Calculated properties

Crystal, Case, Functional, Remark, net Co growth per cycle at 100 °C [atoms/nm²], net Si growth per cycle at 100 °C [atoms/nm²]
thermal ALD cycle Co(CH2CHCH2)(CO)3 → purge → SiH3Cl → purge for CoSi2 on the Co/Si-terminated (110) surface of CoSi2, "doses: 10 Pa for 2 s then 100 Pa for 10 s, with 5 s purges", a mean-field microkinetic model on RPBE//rev-vdW-DF2 (worse than guessing on published processes), "this model missed its lab check; the model has no sink for the precursor's carbon, so any that stays limits growth; saturation is unsure, as dense layers rebuild the surface; no growth of CoSi2; that may be false, as this functional puts deposition too far uphill; not yet steady", 0.00, 0.0077